gaseous PtOBr2, name: dibromooxoplatinum; CCSD(T)//ωB97X-D3(BJ) (remark: not checked against measurements); anion vertical detachment energy 4.01 eV
Al(CH3)* → Al* + CH3* on Mo(110); r2SCAN+rVV10//rev-vdW-DF2 (remark: the same calculation in rev-vdW-DF2 missed its lab check; the saddle is mainly another motion than the bond's breaking); E_TS − E_IS, with the adsorbed reactant as initial state 0.69 eV
polar orthorhombic (Pca21) HfO2 with Ce on 6.25% of the cation sites, (111) film at +2% biaxial strain, one quasi-random Hf30Ce2O64 cell, single domain, axis 1 the long one and 3 along the polarization as counted from fluorite; r2SCAN+rVV10 (remark: not checked against measurements); elastic modulus C11 312 GPa; elastic modulus C22 387 GPa; elastic modulus C33 381 GPa; elastic modulus C23 119 GPa; elastic modulus C13 84 GPa; elastic modulus C12 115 GPa
polar orthorhombic (Pca21) Hf0.5Zr0.5O2 with La on 3.12% of the cation sites, Sc on 3.12% of the cation sites and compensating vacancies on 1.56% of the O sites, stress-free, one quasi-random Hf15Zr15LaScO63 cell, single domain, axis 1 the long one and 3 along the polarization as counted from fluorite; DFT (LDA) (remark: not checked against measurements); elastic modulus C44 87 GPa; elastic modulus C55 89 GPa; elastic modulus C66 122 GPa
(111)-oriented CoSi2 with a bare surface ending in the atomic planes Si, Co, Si, F atom (bonded to Si of the surface; one of 2 alike) of reacted F2 (split into 2 × F (on Si)), θ = 0.91 nm⁻²; RPBE ΔSCF on r2SCAN+rVV10 geometries (remark: its lab check passed, but had no case like this; other products may be lower); BE(F 1s) relative to the Fermi edge with single-line experimental calibration 684.76 eV
beta-Si3N4, Si-site Tc, most favourable atomic arrangement for each defect charge; DFT-HSE06 (remark: the supercell may bias an open shell's anisotropy; not checked against measurements); minimum principal component of the elastic dipole tensor for q = 0 (positive = expansive) 5.8 eV; intermediate eigenvalue of the elastic dipole tensor in charge state 0 (positive for lattice expansion) 13.7 eV; maximum eigenvalue of the elastic dipole tensor P_ij for q = 0 (positive = expansive) 16.9 eV
β-Ga2O3 [C2/m], C on O's site next to interstitial H, charge -1, on the O site with 3 Ga at 1.84 to 1.94 Å, atom: C with 1 H at 1.08 Å and 3 Ga at 1.88 to 1.95 Å, part of the defect; HSE06 ΔSCF on r2SCAN geometries (remark: such values missed their lab check); C 1s core-level binding energy shift relative to interstitial C in charge state +4 -11.44 eV
oxygen vacancy (V_O) in amorphous gallium zinc oxide with Ga:Zn = 5:1, 174-atom supercell, sample 7; DD-PBE0 (remark: a learned potential made the glass; not checked against measurements); E_C − ε(+2/0) with each charge state at its lowest-energy site 0.89 eV
reaction Rh(acac)(cod)* → Rh(CH3C(O)CHC(CH2)O)(cod)* + H* on Rh(111) precovered with 3.8 NH per nm², 1.57 nm² cell, acac: acetylacetonate, cod: 1,5-cyclooctadiene; r2SCAN+rVV10//rev-vdW-DF2 (remark: the same calculation in rev-vdW-DF2 missed its lab check on clean surfaces' barriers; the barrier may be too high, as the path starts above the reactants' lowest state; the slab's lower magnetic state isn't used); E_TS − E_IS, with the adsorbed reactant as initial state 0.67 eV; ΔE_TS relative to the clean surface (gas-phase reference for both) 1.07 eV
B/P co-doped amorphous silica (3 B and 2 P per 14 Si, Si28B6P4O75 supercell), one HCl molecule, most stable location in one simulation box, center-to-nearest-atom distance in undisturbed glass: 2.9 Å, shortest contact: H···O 1.61 Å; rev-vdW-DF2 on r2SCAN+rVV10 geometries (remark: not checked against measurements; the glass is a bond-switching model; for the intact gas, which may also react with the glass); incorporation energy relative to the isolated gas species (negative if bound) -0.48 eV
HF + InCl2(SbH2)(H2O) reaction yielding InFCl2(H2O) + SbH3 in water, undissociated species, c = 1 mol/L, pure H2O as implicit solvent only; ωB97M-V/SMD//B3LYP-D4 (remark: checked against only a few measurements; the continuum hydrates HF too weakly); free-energy change ΔG from reactants to products at 25 °C 29.6 kJ/mol; electronic energy difference ΔE_el (products minus reactants) 43.3 kJ/mol
gaseous Mo(MeCp)2, name: bis(methylcyclopentadienyl)molybdenum; ωB97M-V//ωB97X-D3(BJ) (remark: not checked against measurements); vertical electron affinity (VEA) 0.28 eV; electron affinity E(optimized neutral) − E(optimized anion) 0.38 eV; anion vertical detachment energy 0.54 eV
gaseous Ir(SiH3)2Cl(CO)2; ωB97X-D3(BJ); magnitude of the dipole moment 2.38 D
reaction in which aqueous F⁻ cleaves the Ge-H bond of GeH3-H, explicit solvation by 3 extra waters, 1 molar etchant, direct channel, not via an adduct; ωB97M-V/SMD//B3LYP-D4 (remark: this method missed its lab check); Gibbs free energy of association of the separated reactants into the reactant complex at 25 °C 29.9 kJ/mol; G(TS) − ΣG(isolated reactants) at 25 °C for Ge–F formation and Ge–H scission with H transfer 170.6 kJ/mol; Gibbs free energy of the product complex relative to the separated reactants at 25 °C 40.3 kJ/mol
the reaction Ru(C6H6)(chd)* → Ru(cyclo[CCHCHCHCHCH])(chd)* + H* on Ru(0001) precovered with 2.5 CN per nm², 1.59 nm² cell, chd: 1,3-cyclohexadiene; optB88-vdW//rev-vdW-DF2 (remark: the same calculation in rev-vdW-DF2 missed its lab check on clean surfaces' barriers; the clean surface's cell may differ in width); ΔE_TS relative to the clean surface (gas-phase reference for both) -0.30 eV
clean TiN(100) slab, N atom (bonded to 2 C, and to Ti of the surface) of intact adsorbed pyridine, θ = 0.86 nm⁻²; RPBE ΔSCF on r2SCAN+rVV10 geometries (remark: its lab check passed, but had no case like this); BE(N 1s) relative to the Fermi edge with single-line experimental calibration 397.84 eV; nitrogen 1s core-electron binding energy shift (ΔCEBE) from the same level in the substrate 0.62 eV